At the DFT-LDA level, 1T-NbTe$_{2}$ shows a D(E) averaged from about 0.4 eV below to about 0.4 eV above E$_{F}$ of 0.607 states/eV per atom.
According to MS1, Nb4ZnAlC2 (space group P-6m2) has a D(E) averaged from about 0.4 eV below to about 0.4 eV above E$_{F}$ of 0.423 states/eV per atom.
At the r2SCAN+D3(BJ) level, Nb$_{4}$TeSe$_{3}$S$_{4}$ (space group Pm) shows a D(E) averaged from about 0.4 eV below to about 0.4 eV above E$_{F}$ of 0.696 states/eV per atom.
According to DFT-LDA, MoN (space group P6$_{3}$/mmc) has a D(E) averaged from about 0.4 eV below to about 0.4 eV above E$_{F}$ of 0.452 states/eV per atom.
At the r2SCAN meta-GGA level, Heusler MnCo$_{2}$Sn shows a D(E) averaged from about 0.4 eV below to about 0.4 eV above E$_{F}$ of 0.550 states/eV per atom, a spin polarization ratio near the Fermi energy of -1.01 % and a maximum local spin moment of 3.465 μB. When it is measured, the ordered moment is 3.6 μB (L2_1, for Mn).
At the MS1 level, CuAl$_{2}$O$_{4}$ spinel shows a D(E) averaged from about 0.4 eV below to about 0.4 eV above E$_{F}$ of 0.423 states/eV per atom, a spin polarization ratio near the Fermi energy of -97.82 % and a maximum local spin moment of 0.683 μB.
According to r2SCAN meta-GGA, the $\mathrm{Mg_{Ti}}$ defect (next to 1 Ti, 12 V and 3 Zr) in ordered Zr$_{0.25}$Ti$_{0.75}$V$_{2}$ (space group P3m1) (1 in every 9 substituted) has a D(E) averaged from about 0.4 eV below to about 0.4 eV above E$_{F}$ of 1.495 states/eV per atom.
According to vdW-DF-cx, the neutral $\mathrm{v_{Sn}}$ defect (site 1 of 3) in La$_{2}$Pt$_{3}$IrSn$_{4}$ (space group C222) (supercell size: 30 atoms) has a D(E) averaged from about 0.4 eV below to about 0.4 eV above E$_{F}$ of 0.650 states/eV per atom.